Simulation summary

r²SCAN+rVV10 predicts that polar orthorhombic ZrO2 whose cation sites are 12.5% Y and 6.25% Ti, with 3.12% of the O sites vacant to compensate (σ = 0, Zr26Y4Ti2O62 SQS (one configuration), homogeneous P reversal through P4_2/nmc) (remark: not checked against measurements; the polar phase is strongly distorted; the tetragonal structure is distorted; the reversed state isn't stable) has a barrier to the t-phase of 23.1 meV per formula unit.
HSE06 on r²SCAN+rVV10 geometries gives cation-codoped polar orthorhombic ZrO2 containing Ga (12.5% of cation sites) and Ta (12.5% of cation sites) (σ = 0, Zr24Ga4Ta4O64 SQS (one configuration), homogeneous P reversal through P4_2/nmc) (remark: not checked against measurements; the reversed state isn't stable) a barrier to the t-phase of 1.1 meV per formula unit.
r²SCAN+rVV10 gives cation-codoped polar orthorhombic HfO2 containing La (12.5% of cation sites) and Mo (6.25% of cation sites) (σ = 0, Hf26La4Mo2O64 SQS (one configuration), homogeneous P reversal through P4_2/nmc) (remark: not checked against measurements; the tetragonal structure is distorted; the reversed state isn't stable) a barrier to the t-phase of 23.0 meV per formula unit.
HSE06 on r²SCAN+rVV10 geometries gives polar orthorhombic (Pca21) ZrO2 with La on 12.5% of the cation sites and compensating vacancies on 3.12% of the O sites, with the dopants filling adjacent cation planes in turn, normal to the polar phase's b axis (stress-free, Zr28La4O62 cell, uniform polarization reversal through the tetragonal structure) (remark: not checked against measurements; the tetragonal structure is distorted; the reversed state isn't stable) a barrier to the t-phase of 13.5 meV per formula unit.
HSE06 on r²SCAN+rVV10 geometries gives polar orthorhombic Hf0.5Zr0.5O2 whose cation sites are 6.25% Gd and 6.25% Sc, with 3.12% of the O sites vacant to compensate (σ = 0, Hf14Zr14Gd2Sc2O62 SQS (one configuration), homogeneous P reversal through P4_2/nmc) (remark: not checked against measurements; the polar phase is strongly distorted; the tetragonal structure is distorted; the reversed state isn't stable) a barrier to the t-phase of 25.5 meV per formula unit.
r²SCAN+rVV10 predicts that polar orthorhombic (Pca21) Hf0.5Zr0.5O2 with Si on 9.38% of the cation sites (σ = 0, Zr15Hf14Si3O64 SQS (one configuration), homogeneous P reversal through P4_2/nmc) (remark: not checked against measurements; the tetragonal structure is distorted; the reversed state isn't stable) has a barrier to the t-phase of 3.5 meV per formula unit.
r²SCAN+rVV10 gives Pca2₁ Hf0.5Zr0.5O2 with 9.38% Cd on cation sites, compensated by vacancies on 4.69% of O sites (σ = 0, Zr15Hf14Cd3O61 SQS (one configuration), homogeneous P reversal through P4_2/nmc) (remark: not checked against measurements; the polar phase is strongly distorted; a more distorted form of the stress-free polar phase is lower; the tetragonal structure is distorted; the reversed state isn't stable) a barrier to the t-phase of 8.4 meV per formula unit.
HSE06 on r²SCAN+rVV10 geometries gives Pca2₁ HfO2 with 18.8% Sb on cation sites, compensated by vacancies on 4.69% of O sites (σ = 0, Hf26Sb6O61 SQS (one configuration), homogeneous P reversal through P4_2/nmc) (remark: not checked against measurements; the tetragonal structure is distorted; the reversed state isn't stable) a barrier to the t-phase of 47.6 meV per formula unit.
r²SCAN+rVV10 gives polar orthorhombic (Pca21) ZrO2 with Sn on 6.25% of the cation sites and uncompensated vacancies on 3.12% of the O sites (stress-free, one quasi-random Zr30Sn2O62 cell, uniform polarization reversal through the tetragonal structure) (remark: not checked against measurements; the tetragonal structure is distorted; the reversed state isn't stable) a barrier to the t-phase of 22.9 meV per formula unit.
r²SCAN+rVV10 gives Pca2₁ ZrO2 with 3.12% Ba on cation sites, compensated by vacancies on 1.56% of O sites ((001)-oriented film at 0% epitaxial strain, biaxial, one Zr31BaO63 special quasirandom structure, uniform switching through the t-phase) (remark: not checked against measurements; the reversed state isn't stable) a barrier to the t-phase of 40.1 meV per formula unit.
r²SCAN+rVV10 gives Pca2₁ ZrO2 with 6.25% Al on cation sites, compensated by vacancies on 1.56% of O sites ((111)-oriented film at 0% epitaxial strain, biaxial, one Zr30Al2O63 special quasirandom structure, uniform switching through the t-phase) (remark: not checked against measurements; the reversed state isn't stable) a barrier to the t-phase of 11.6 meV per formula unit.
HSE06 on r²SCAN+rVV10 geometries predicts that polar orthorhombic ZrO2 whose cation sites are 6.25% Al and 6.25% Y, with 3.12% of the O sites vacant to compensate (σ = 0, Zr28Al2Y2O62 SQS (one configuration), homogeneous P reversal through P4_2/nmc) (remark: not checked against measurements; a more distorted form of the stress-free polar phase is lower; the tetragonal structure is distorted; the reversed state isn't stable) has a barrier to the t-phase of 12.9 meV per formula unit.